Simulation summary

1. tetragonal TaMoMn4Al2 in P4/mmm, double counting: fixed, bands: pbesol, kelvin: 600: PBEsol+DMFT at 600 K with a fixed double counting magnetic-ion character at the poorer band edge in DMFT, set to 0 if gapless or if a wide band determines the gap 0.00 %
2. tetragonal Ti5Fe2GaC5 in P4/mmm: DFT-PBEsol volumetric mass density 5.85 g/cm³, signed distance to the hull of all other phases (positive above) 35 meV atom⁻¹, density of states at the Fermi level 0.37 per eV per atom
3. tetragonal FeInTeO6 in P-42_1m: DFT (r2SCAN) volumetric mass density 6.29 g/cm³, signed distance to the hull of all other phases (positive above) 23 meV atom⁻¹, E_coh per atom 4.41 eV atom⁻¹
4. tetragonal BaSrPb2Cd4O8 in I4/mmm, (110)-oriented surface: DFT (r2SCAN) (remark: perhaps lowered by a distortion) E_surf 0.1 J m⁻²